DFT (r2SCAN) predicts that ZrFeCoP2 (I-4m2) has a nearest neighbours (Co–P) of 2.19 Å, a nearest neighbours (Fe–P) of 2.19 Å and a nearest neighbours (Zr–P) of 2.89 Å.

r²SCAN+rVV10 gives KCu2InCl6 (R-3) a nearest neighbours (Cu–Cl) of 2.22 Å, a nearest neighbours (In–Cl) of 2.54 Å and a nearest neighbours (K–Cl) of 3.04 Å.

r²SCAN+rVV10 gives K2Ag2CaCl6 (No. 12) a nearest neighbours (Ag–Cl) of 2.44 Å, a nearest neighbours (Ca–Cl) of 2.72 Å and a nearest neighbours (K–Cl) of 3.07 Å.

DFT (r2SCAN) predicts that Mn2Pd9Au (No. 123) has a nearest neighbours (Mn–Pd) of 2.74 Å, a nearest neighbours (Pd–Pd) of 2.75 Å and a nearest neighbours (Pd–Au) of 2.77 Å.

r²SCAN+rVV10 gives Ba2TeBr2 (P-3m1) a nearest neighbours (Ba–Br) of 3.24 Å and a nearest neighbours (Ba–Te) of 3.57 Å.

DFT (r2SCAN) predicts that Ti4NiRu3 (No. 47) has a nearest neighbours (Ti–Ru) of 2.62 Å and a nearest neighbours (Ti–Ni) of 2.63 Å.

DFT (r2SCAN) predicts that Ta2Ru3 (No. 139) has a nearest neighbours (Ta–Ru) of 2.59 Å.

r²SCAN+rVV10 predicts that Fr2NaScBr6 (No. 225) has a nearest neighbours (Sc–Br) of 2.64 Å, a nearest neighbours (Na–Br) of 2.88 Å and a nearest neighbours (Fr–Br) of 3.90 Å.

r²SCAN+rVV10 gives La3SnSb2 (No. 71) a nearest neighbours (La–Sb) of 3.24 Å and a nearest neighbours (La–Sn) of 3.26 Å.

DFT (r2SCAN) predicts that HfZr3N (No. 8) has a nearest neighbours (Hf–N) of 2.18 Å, a nearest neighbours (Zr–N) of 2.22 Å and a nearest neighbours (Hf–Hf) of 3.23 Å.

DFT (r2SCAN) predicts that La(SO4)(OH) (No. 14) has a nearest neighbours (H–O) of 0.97 Å, a nearest neighbours (S–O) of 1.46 Å and a nearest neighbours (La–O) of 2.44 Å.

DFT (r2SCAN) gives La2MnAl3 (P63/mmc) a nearest neighbours (Mn–Al) of 2.81 Å and a nearest neighbours (La–La) of 3.25 Å.